Simulation summary

Compound & Space group & Case & Theory & Result \\
\hline
ZnIn$_{2}$Te$_{2}$Se$_{2}$ & P1 & - & r²SCAN+rVV10 and r²SCAN & strongest Raman line 117 cm-1; strongest Raman line percent of area 48; strongest Raman line efficiency 8700 ×10⁻⁹ per cm per sr; total Raman efficiency 18000 ×10⁻⁹ per cm per sr; mean electronic permittivity 7.89 \\
CuPt$_{2}$S$_{4}$ & P2/m & - & HSE06 with spin–orbit coupling & undoped conductivity over relaxation time (600 K) 0.00049 ×10¹⁸ per Ω m s; undoped conductivity over relaxation time (900 K) 0.027 ×10¹⁸ per Ω m s \\
Zn$_{2}$GaCr$_{3}$Se$_{8}$ & R-3m & - & DFT (r2SCAN) & rms displacement at 298 K (Zn, c) 0.100 Å; rms displacement at 298 K (Zn, perpendicular to c) 0.097 Å; rms displacement at 298 K (Ga, c) 0.089 Å; rms displacement at 298 K (Ga, perpendicular to c) 0.109 Å; rms displacement at 298 K (Cr, c) 0.080 Å; rms displacement at 298 K (Cr, perpendicular to c) 0.080 Å \\
Ba$_{2}$NF & R-3m & mobile electrons & HSE06 with spin–orbit coupling & Seebeck coefficient at 900 K (doping 1e+18 per cm³) -667 μV/K; Seebeck coefficient at 900 K (doping 1e+19 per cm³) -469 μV/K; Seebeck coefficient at 900 K (doping 1e+20 per cm³) -275 μV/K; Seebeck coefficient at 900 K (doping 1e+21 per cm³) -108 μV/K \\